DFT results

Within r2SCAN on rescaled PBEsol geometries, an unsupported 1.4-nm-thick nanosheet with (111) faces, made of Co (Fm-3m) (7 ML thick) is found to have a largest atomic magnetic moment of 1.92 μB, a lowest atomic magnetic moment (negative if opposed to the largest) of 1.87 μB and a net sum of the atomic magnetic moments (per 7-atom cell) of 13.27 μB.
Within r²SCAN, a free-standing 0.7 nm thick (10-10) film of Ru (P63/mmc) (6 atomic layers, both faces Ru-terminated and cut 0.78 Å above the next layer, with 8.7 N atoms/nm² adsorbed in an ordered layer on the top face) (remark: magnetic here, unlike the bulk, perhaps spuriously; functionals differ widely on its moments) is found to have a largest atomic magnetic moment of 0.52 μB, a lowest atomic magnetic moment (negative if opposed to the largest) of -0.03 μB and a net sum of the atomic magnetic moments (per 7-atom cell) of 0.64 μB.
A freestanding 0.83-nm-diameter nanowire oriented along the [10-10] direction of WC (P-6m2) (W13C13 per period, 26 atoms in total) was studied in PBEsol on rescaled r2SCAN geometries, where its largest atomic magnetic moment equals 0.08 μB, its lowest atomic magnetic moment (negative if opposed to the largest) equals -0.01 μB and its net sum of the atomic magnetic moments (per 26-atom cell) equals 0.25 μB.
A free-standing 1.56 nm diameter [0001] nanowire of MoP (P-6m2) (42 atoms per repeat, as Mo21P21) was studied in r²SCAN (remark: magnetic here, unlike the bulk, perhaps spuriously; functionals differ widely on its moments; its moments gain little, and may vanish with more k-points), where its largest atomic magnetic moment equals 1.02 μB, its lowest atomic magnetic moment (negative if opposed to the largest) equals -0.17 μB and its net sum of the atomic magnetic moments (per 42-atom cell) equals 1.75 μB.